DFT results

Compound; Symmetry; System; Functional; Remark; Result
monoclinic HfO2; P21/c; In on Hf's site next to Zr on Hf's site, charge 0, spin 1/2, about C1 symmetry, nucleus: Hf with 7 O at 2.05 to 2.24 Å, 2.11 Å from the atom with the most spin; DD-PBE0 on HSE06 geometries; -; net spin on the atom (in its Voronoi cell) -0.007 electrons
4H-silicon carbide; P6_3mc, hexagonal; Ti–P complex (Ti_Si–P_C), 4H polytype, charge 0, spin 1/2, on the quasi-cubic site of C and the quasi-cubic site of Si, about Cs symmetry, nucleus: Si with 3 C at 1.86 to 1.87 Å and 1 P at 2.15 Å, 3.76 Å from the atom with the most spin, mean of 2 alike; hybrid DFT (HSE06); not fully relaxed; "net spin on the atom (in its Voronoi cell) 0.011 electrons; net s spin on the atom (in its PAW sphere) 0.002 electrons; net p spin on the atom (in its PAW sphere) 0.004 electrons; net d spin on the atom (in its PAW sphere) 0.001 electrons"
c-silicon; -; Ni–B complex (Ni_i–B_Si), charge 0, spin 1/2, about Cs symmetry, nucleus: Si with 1 B at 2.17 Å, 3 Si at 2.38 to 2.42 Å and 1 Ni at 2.54 Å, 2.54 Å from the atom with the most spin; r²SCAN on HSE06 geometries; another electronic state than HSE06's; net spin on the atom (in its Voronoi cell) 0.020 electrons
monoclinic ZrO2; P21/c; Cl on O's site next to F on O's site, charge +1, spin 1/2, on the O site with 3 Zr at a mean 2.09 Å and the O site with 3 Zr at a mean 2.09 Å, about C1 symmetry, nucleus: F with 3 Zr at 2.17 to 2.30 Å, part of the defect, 2.3 Å from the atom with the most spin; r²SCAN on HSE06 geometries; -; net spin on the atom (in its Voronoi cell) 0.034 electrons
rutile SnO2; P42/mnm; Ta on Sn's site next to Zn on Sn's site, charge +1, spin 1, about C1 symmetry, nucleus: Sn with 6 O at 2.01 to 2.15 Å, 2.15 Å from the atom with the most spin, mean of 2 alike; DD-PBE0 on HSE06 geometries; -; net spin on the atom (in its Voronoi cell) -0.006 electrons
wurtzite aluminum nitride; -; Zr–Si complex (Zr_Al–Si_Al), charge +1, spin 1/2, about C1 symmetry, nucleus: Al with 4 N at 1.86 to 1.95 Å, 3.27 Å from the atom with the most spin; hybrid DFT (HSE06); -; "net spin on the atom (in its Voronoi cell) 0.012 electrons; net s spin on the atom (in its PAW sphere) 0.001 electrons; net p spin on the atom (in its PAW sphere) 0.003 electrons; net d spin on the atom (in its PAW sphere) 0.002 electrons"
HfZrO4; Pc; Ga on Hf's site next to a vacancy of O, polar orthorhombic phase, Hf and Zr in alternate (001) planes, charge -2, spin 1/2, on the O site with 2 Hf and 1 Zr at a mean 2.11 Å, about C1 symmetry, nucleus: Hf with 6 O at 2.03 to 2.33 Å, 3.3 Å from the atom with the most spin; r²SCAN on HSE06 geometries; -; net spin on the atom (in its Voronoi cell) 0.101 electrons